* Co₅Ge₃ in Cmmm, -1.2% biaxial strain parallel to (010): r2SCAN density of states within about 0.2 eV of the Fermi energy 0.488 states/eV per atom, DOS spin polarization near EF -0.06 %, largest atomic spin magnetic moment 0.970 μB